{"formula": "Re2P", "sg": "Pnma", "case": "r²SCAN geometry, b < a < c setting", "xc": "r2SCAN + SOC + Boltzmann transport with a constant relaxation time", "remark": "the same calculation in r2SCAN missed its lab check on Hall coefficients for a constant mean free path", "low-field Hall coefficient R0 for H ∥ a at T = 295 K [×10⁻¹⁰ m³/C]": -2.56, "ordinary RH at 295 K (H ∥ b, low-field limit, negative if electron-like) [×10⁻¹⁰ m³/C]": -2.07, "295 K low-field ordinary Hall coefficient (B along c, electrons negative, holes positive) [×10⁻¹⁰ m³/C]": 1.92, "ordinary Hall effect (OHE) coefficient averaged over orientations at 295 K (weak field, negative for electrons) [×10⁻¹⁰ m³/C]": -0.902}
{"formula": "Mg4Rh7P6", "sg": "Im-3m", "case": "r2SCAN structure", "xc": "r2SCAN + SOC + Boltzmann transport with a constant mean free path", "remark": "the same calculation in r2SCAN missed its lab check", "ordinary low-field Hall coefficient RH at 295 K (negative for electrons) [×10⁻¹⁰ m³/C]": 9.85}
{"formula": "CdHf2", "sg": "I4/mmm", "case": "after r2SCAN structural relaxation", "xc": "r2SCAN + SOC + Boltzmann transport with a constant mean free path", "remark": "the same calculation in r2SCAN missed its lab check; a component's sign depends on the scattering that is assumed", "low-field Hall coefficient R0 for H ∥ a at T = 295 K [×10⁻¹⁰ m³/C]": 9.24, "295 K low-field ordinary Hall coefficient (B along c, electrons negative, holes positive) [×10⁻¹⁰ m³/C]": -3.07, "ordinary Hall effect (OHE) coefficient averaged over orientations at 295 K (weak field, negative for electrons) [×10⁻¹⁰ m³/C]": 5.13}
{"formula": "PtSrSb", "sg": "P-6m2", "case": "after r2SCAN structural relaxation", "xc": "PBEsol + Boltzmann transport with a constant mean free path", "remark": "the same calculation in r2SCAN missed its lab check; without dispersion, so weakly bound layers or chains may lie too far apart; so anisotropic that a polycrystal's value can lie far from the mean", "low-field Hall coefficient R0 for H ∥ a at T = 295 K [×10⁻¹⁰ m³/C]": 3.35, "295 K low-field ordinary Hall coefficient (B along c, electrons negative, holes positive) [×10⁻¹⁰ m³/C]": 4.48, "ordinary Hall effect (OHE) coefficient averaged over orientations at 295 K (weak field, negative for electrons) [×10⁻¹⁰ m³/C]": 3.73}
{"formula": "CaAl2Ge2", "sg": "P-3m1", "case": "r2SCAN structure", "xc": "HSE06 + Boltzmann transport with a constant mean free path", "remark": "the same calculation in r2SCAN missed its lab check; its Fermi surface is small, so slight doping could change this greatly; the mean Hall coefficient's sign depends on the scattering that is assumed; so anisotropic that a polycrystal's value can lie far from the mean", "low-field Hall coefficient R0 for H ∥ a at T = 295 K [×10⁻¹⁰ m³/C]": -64.4, "295 K low-field ordinary Hall coefficient (B along c, electrons negative, holes positive) [×10⁻¹⁰ m³/C]": -90.9, "ordinary Hall effect (OHE) coefficient averaged over orientations at 295 K (weak field, negative for electrons) [×10⁻¹⁰ m³/C]": -73.2}
{"formula": "Ga2La", "sg": "P6/mmm", "case": "after r2SCAN structural relaxation", "xc": "r2SCAN + Boltzmann transport with a constant relaxation time", "remark": "this method missed its lab check on Hall coefficients for a constant mean free path; the lattice has imaginary phonons at 295 K in one or more functionals; a component's sign depends on the scattering that is assumed", "low-field Hall coefficient R0 for H ∥ a at T = 295 K [×10⁻¹⁰ m³/C]": 3.29, "295 K low-field ordinary Hall coefficient (B along c, electrons negative, holes positive) [×10⁻¹⁰ m³/C]": 2.27, "ordinary Hall effect (OHE) coefficient averaged over orientations at 295 K (weak field, negative for electrons) [×10⁻¹⁰ m³/C]": 2.95}
{"formula": "Cd2Ba3As4", "sg": "C2/m", "case": "crystal structure from r²SCAN, cell edges b, c, a in order of increasing length", "xc": "r2SCAN + SOC + Boltzmann transport with a constant mean free path", "remark": "the same calculation in r2SCAN missed its lab check; without dispersion, so weakly bound layers or chains may lie too far apart; its Fermi surface is small, so slight doping could change this greatly; it has a gap, or nearly one, in some functional, so may be no metal; a component's sign depends on the scattering that is assumed; so anisotropic that a polycrystal's value can lie far from the mean", "ordinary Hall effect (OHE) coefficient averaged over orientations at 295 K (weak field, negative for electrons) [×10⁻¹⁰ m³/C]": 100}
{"formula": "beta-LiPb", "sg": "Pm-3m", "xc": "PBEsol + Boltzmann transport with electron-phonon scattering", "remark": "the same calculation in r2SCAN missed its lab check on Hall coefficients for a constant mean free path; the lattice has imaginary phonons at 295 K in one or more functionals; may not be converged; the phonons aren't converged", "ordinary low-field Hall coefficient RH at 295 K (negative for electrons) [×10⁻¹⁰ m³/C]": 0.011}
{"formula": "RhZrP", "sg": "Pnma", "case": "r²SCAN geometry, b < a < c setting", "xc": "r2SCAN + SOC + Boltzmann transport with a constant relaxation time", "remark": "the same calculation in r2SCAN missed its lab check on Hall coefficients for a constant mean free path; its Fermi surface is small, so slight doping could change this greatly; the mean Hall coefficient's sign depends on the scattering that is assumed", "low-field Hall coefficient R0 for H ∥ a at T = 295 K [×10⁻¹⁰ m³/C]": -133, "ordinary RH at 295 K (H ∥ b, low-field limit, negative if electron-like) [×10⁻¹⁰ m³/C]": -83.9, "295 K low-field ordinary Hall coefficient (B along c, electrons negative, holes positive) [×10⁻¹⁰ m³/C]": -44.0, "ordinary Hall effect (OHE) coefficient averaged over orientations at 295 K (weak field, negative for electrons) [×10⁻¹⁰ m³/C]": -87.0}
{"formula": "ZnNiSb", "sg": "F-43m", "xc": "PBEsol + Boltzmann transport with electron-phonon scattering", "remark": "the same calculation in r2SCAN missed its lab check on Hall coefficients for a constant mean free path", "ordinary low-field Hall coefficient RH at 295 K (negative for electrons) [×10⁻¹⁰ m³/C]": 1.27, "295 K carrier Hall mobility (phonon scattering only) [cm² V⁻¹ s⁻¹]": 17}
{"formula": "β-Pd3Mg", "case": "after r2SCAN structural relaxation", "xc": "r2SCAN + Boltzmann transport with a constant mean free path", "remark": "this method missed its lab check; the bands' parts of the mean Hall coefficient nearly cancel, so unequal scattering could change even its sign", "ordinary low-field Hall coefficient RH at 295 K (negative for electrons) [×10⁻¹⁰ m³/C]": -0.235}
{"formula": "antiperovskite CdNi3N", "case": "after r2SCAN structural relaxation", "xc": "HSE06 + Boltzmann transport with a constant mean free path", "remark": "the same calculation in r2SCAN missed its lab check; the mean Hall coefficient's sign depends on the scattering that is assumed", "ordinary low-field Hall coefficient RH at 295 K (negative for electrons) [×10⁻¹⁰ m³/C]": 1.21}